* Be5 Cd3 Hg3 S12 Zn1 [P31m, No. 157]: GLLB-SC calculated direct gap Eg,dir 1.849 eV